Computed values

Task: estimate the PET-MAD-S 1.6 (machine-learned potential) result for ordered SnTe0.75Se0.25 [Pm-3m, no. 221].
Answer: bulk modulus B_0 40 GPa